Simulation summary

Calculations on Sc8RuCu2 in P-1 with HSE06 yield a density of states within about 0.4 eV of the Fermi level of 0.438 states/eV per atom.

Calculations on the (1 0 0) surface of Y5NiSe4 in I4/m (film thickness 8.9 Å) with r²SCAN+rVV10 yield a surface energy of 1.23 J/m².

Calculations on CrRh3 in I4/mmm with PBEsol yield a volume of 13.1 Å³ per atom.

With SevenNet-l3i5+D3(BJ) (machine-learned potential), we obtain for a neutral Zr-site vacancy in Hf2Zr2SnSe10 in P-3m1 (relative to the pure elements, supercell of 45 atoms) a formation energy of 6.92 eV.